Calculated properties

Task: estimate the r²SCAN+rVV10 with HSE06 band edges result for a NiFe2O4(100) (Imma) [spinel (110)]/BaTiO3(110) (P4mm) junction.
Answer: band offset VBM(NiFe2O4) − VBM(BaTiO3) 0.949 eV and band offset CBM(NiFe2O4) − CBM(BaTiO3) 0.178 eV

Q: What does r²SCAN+rVV10 with HSE06 band edges give for a ZrO2(100) (P42/nmc)/YNiBi(110) (F-43m) junction?
A: The band offset VBM(ZrO2) − VBM(YNiBi) is -4.67 eV and the band offset CBM(ZrO2) − CBM(YNiBi) is 0.803 eV.

Q: What does r²SCAN+rVV10 with HSE06 band edges give for a ZnSe(110) (F-43m)/MgO(100) (Fm-3m) junction?
A: The band offset VBM(ZnSe) − VBM(MgO) is 0.491 eV and the band offset CBM(ZnSe) − CBM(MgO) is -3.86 eV.

Q: What does r²SCAN+rVV10 with HSE06 band edges give for a SrMg2Sb2(0001) (P-3m1)/SrTiO3(100) (Pm-3m) junction?
A: The band offset VBM(SrMg2Sb2) − VBM(SrTiO3) is 3.22 eV and the band offset CBM(SrMg2Sb2) − CBM(SrTiO3) is 1.18 eV.

Q: What does r²SCAN+rVV10 with HSE06 band edges give for P63/mmc MoSe2(0001) on P-4m2 CdZnTe2(100) [zincblende (110)]?
A: The band offset VBM(MoSe2) − VBM(CdZnTe2) is -0.0312 eV and the band offset CBM(MoSe2) − CBM(CdZnTe2) is -0.159 eV.

Task: estimate the r²SCAN+rVV10 with HSE06 band edges result for a SiGe(110) (F-43m)/ThO2(110) (Fm-3m) junction.
Answer: band offset VBM(SiGe) − VBM(ThO2) 4.19 eV and band offset CBM(SiGe) − CBM(ThO2) -0.833 eV

Task: estimate the r²SCAN+rVV10 with HSE06 band edges result for Pnma Sb2Se3(101) on Fd-3m Ge(110), fit 3.
Answer: band offset VBM(Sb2Se3) − VBM(Ge) -0.974 eV and band offset CBM(Sb2Se3) − CBM(Ge) -0.304 eV

Task: estimate the r²SCAN+rVV10 with HSE06 band edges result for R-3m CaGa2As2(20-25) on Fd-3m Ge(111).
Answer: band offset VBM(CaGa2As2) − VBM(Ge) 0.536 eV and band offset CBM(CaGa2As2) − CBM(Ge) 0.268 eV

Task: estimate the r²SCAN+rVV10 with HSE06 band edges result for a GeO2(100) (P42/mnm)/AlTaO4(001) (Pbcn) junction.
Answer: band offset VBM(GeO2) − VBM(AlTaO4) 0.496 eV and band offset CBM(GeO2) − CBM(AlTaO4) -0.737 eV

Task: estimate the r²SCAN+rVV10 with HSE06 band edges result for Pnma Na2S5(011) on P2/c InTaO4(110).
Answer: band offset VBM(Na2S5) − VBM(InTaO4) 2.03 eV and band offset CBM(Na2S5) − CBM(InTaO4) -0.546 eV

Task: estimate the r²SCAN+rVV10 with HSE06 band edges result for a K2PtCl4(100) (P4/mmm)/Sb2TeSe2(0001) (R3m) junction.
Answer: band offset VBM(K2PtCl4) − VBM(Sb2TeSe2) -0.690 eV and band offset CBM(K2PtCl4) − CBM(Sb2TeSe2) 1.88 eV

Q: What does r²SCAN+rVV10 with HSE06 band edges give for a La2O3(110) (Ia-3)/AlInAs2(100) (P-4m2) [zincblende (110)] junction, lattice match 2?
A: The band offset VBM(La2O3) − VBM(AlInAs2) is -2.73 eV and the band offset CBM(La2O3) − CBM(AlInAs2) is 0.785 eV.

Q: What does r²SCAN+rVV10 with HSE06 band edges give for a ZrSe2(0001) (P-3m1)/BaTiSi3O9(0001) (P-6c2) junction?
A: The band offset VBM(ZrSe2) − VBM(BaTiSi3O9) is 2.81 eV and the band offset CBM(ZrSe2) − CBM(BaTiSi3O9) is -1.41 eV.

Q: What does r²SCAN+rVV10 with HSE06 band edges give for a Cs2Se3(010) (Cmc21)/AlInAs2(001) (P-4m2) [zincblende (100)] junction?
A: The band offset VBM(Cs2Se3) − VBM(AlInAs2) is -1.30 eV and the band offset CBM(Cs2Se3) − CBM(AlInAs2) is -1.06 eV.

Task: estimate the r²SCAN+rVV10 with HSE06 band edges result for a Sr3P4(010) (Fdd2)/GeSb2Te4(0001) (R-3m) junction.
Answer: band offset VBM(Sr3P4) − VBM(GeSb2Te4) -0.258 eV and band offset CBM(Sr3P4) − CBM(GeSb2Te4) 1.02 eV

Task: estimate the r²SCAN+rVV10 with HSE06 band edges result for an YN(100) (Fm-3m)/LiCl(100) (Fm-3m) junction.
Answer: band offset VBM(YN) − VBM(LiCl) 2.11 eV and band offset CBM(YN) − CBM(LiCl) -4.72 eV

Task: estimate the r²SCAN+rVV10 with HSE06 band edges result for an InNbO4(010) (P2/c)/Bi2Se3(0001) (R-3m) junction.
Answer: band offset VBM(InNbO4) − VBM(Bi2Se3) -2.12 eV and band offset CBM(InNbO4) − CBM(Bi2Se3) 2.53 eV

Task: estimate the r²SCAN+rVV10 with HSE06 band edges result for a TiPtGe(110) (F-43m)/LaAlO3(110) (Pm-3m) junction.
Answer: band offset VBM(TiPtGe) − VBM(LaAlO3) 3.28 eV and band offset CBM(TiPtGe) − CBM(LaAlO3) -0.0867 eV

Q: What does r²SCAN+rVV10 with HSE06 band edges give for a Na2S(111) (Fm-3m)/Sb2S3(100) (Pnma) junction?
A: The band offset VBM(Na2S) − VBM(Sb2S3) is 0.111 eV and the band offset CBM(Na2S) − CBM(Sb2S3) is 1.91 eV.

Task: estimate the r²SCAN+rVV10 with HSE06 band edges result for a Bi2Al4O9(010) (Pbam)/GaP(110) (F-43m) junction.
Answer: band offset VBM(Bi2Al4O9) − VBM(GaP) -1.98 eV and band offset CBM(Bi2Al4O9) − CBM(GaP) -0.331 eV

Q: What does r²SCAN+rVV10 with HSE06 band edges give for an AlGaAs2(112) (P-4m2) [zincblende (110)]/ScPtSb(110) (F-43m) junction?
A: The band offset VBM(AlGaAs2) − VBM(ScPtSb) is -0.979 eV and the band offset CBM(AlGaAs2) − CBM(ScPtSb) is -0.00609 eV.

Task: estimate the r²SCAN+rVV10 with HSE06 band edges result for a ZnSnP2(110) (I-42d)/GaAs(110) (F-43m) junction.
Answer: band offset VBM(ZnSnP2) − VBM(GaAs) -0.376 eV and band offset CBM(ZnSnP2) − CBM(GaAs) 0.0349 eV
Experimentally, the interface of GaAs with ZnSnP2 has a valence band offset of 0.13 eV (in size, staggered gaps) and a conduction band offset of 0.03 eV (in size, staggered gaps).

Q: What does r²SCAN+rVV10 with HSE06 band edges give for F-43m GaN(111)A on P63/mmc YCuO2(11-20)?
A: The band offset VBM(GaN) − VBM(YCuO2) is -0.615 eV and the band offset CBM(GaN) − CBM(YCuO2) is -1.54 eV.

Q: What does r²SCAN+rVV10 with HSE06 band edges give for Pmn21 Cu2ZnSiS4(010) on P-3m1 Pr2O2S(0001) (remark: 4f levels left out)?
A: The band offset VBM(Cu2ZnSiS4) − VBM(Pr2O2S) is 0.729 eV and the band offset CBM(Cu2ZnSiS4) − CBM(Pr2O2S) is -0.447 eV.

Task: estimate the r²SCAN+rVV10 with HSE06 band edges result for a CuInS2(101) (I-42d)/RuAs2(001) (Pnnm) junction.
Answer: band offset VBM(CuInS2) − VBM(RuAs2) -0.273 eV and band offset CBM(CuInS2) − CBM(RuAs2) -0.0827 eV

Task: estimate the r²SCAN+rVV10 with HSE06 band edges result for a ZrS2(0001) (P-3m1)/BaGeF6(11-20) (R-3m) junction.
Answer: band offset VBM(ZrS2) − VBM(BaGeF6) 3.98 eV and band offset CBM(ZrS2) − CBM(BaGeF6) -2.91 eV

Task: estimate the r²SCAN+rVV10 with HSE06 band edges result for a Ba3W2O9(01-12) (R-3c)/AlNbO4(110) (C2/m) junction.
Answer: band offset VBM(Ba3W2O9) − VBM(AlNbO4) -0.258 eV and band offset CBM(Ba3W2O9) − CBM(AlNbO4) -0.450 eV

Task: estimate the r²SCAN+rVV10 with HSE06 band edges result for a WS2(0001) (P63/mmc)/Ca2V2O7(001) (P-1) junction.
Answer: band offset VBM(WS2) − VBM(Ca2V2O7) 2.08 eV and band offset CBM(WS2) − CBM(Ca2V2O7) -0.924 eV

Q: What does r²SCAN+rVV10 with HSE06 band edges give for Immm CsS(101) on I-43d Sc4C3(110)?
A: The band offset VBM(CsS) − VBM(Sc4C3) is -2.34 eV and the band offset CBM(CsS) − CBM(Sc4C3) is -0.608 eV.

Task: estimate the r²SCAN+rVV10 with HSE06 band edges result for a SrTiO3(100) (Pm-3m)/MoSe2(0001) (P63/mmc) junction.
Answer: band offset VBM(SrTiO3) − VBM(MoSe2) -1.41 eV and band offset CBM(SrTiO3) − CBM(MoSe2) 0.527 eV

Task: estimate the r²SCAN+rVV10 with HSE06 band edges result for a CuBS2(101) (I-42d)/HfZrO4(001) (P-1) [baddeleyite (001)] junction.
Answer: band offset VBM(CuBS2) − VBM(HfZrO4) 2.75 eV and band offset CBM(CuBS2) − CBM(HfZrO4) 0.118 eV

Task: estimate the r²SCAN+rVV10 with HSE06 band edges result for P3121 Te(10-10) on R-3m SrNiF6(11-20).
Answer: band offset VBM(Te) − VBM(SrNiF6) 3.44 eV and band offset CBM(Te) − CBM(SrNiF6) 0.0124 eV